r2SCAN+rVV10 gives a c-ZrO<sub>2</sub> (100) slab in vacuum (Fm-3m, 6 cation layers) (bare surfaces, constrained to its original symmetry) (remark: not checked against measurements; keeps its phase only while its symmetry is held) a σ<sub>surf</sub> along the 5.08 Å cell vector (tension-positive convention) of -6.76 N/m, a surface stress τ transverse to the 5.08 Å unit-cell edge (τ > 0 tensile) of -1.17 N/m and a shear surface stress abs(f<sub>12</sub>) (axis 1 along the 5.08 Å lattice vector) of 0.00 N/m.